Q: What does r²SCAN give for Nb diffusion by exchange with a vacancy in cubic Al3Sc (scandium trialuminide) (Pm-3m) (on Al's site, paired with a vacancy of Al) (remark: not checked against measurements; sensitive to the numerical settings; activation energies built on it missed their lab check)?
A: The activation energy for migration in three dimensions is 1.34 eV and the energy of the highest solute–vacancy exchange transition state above the lowest-energy solute–vacancy pair is 1.34 eV.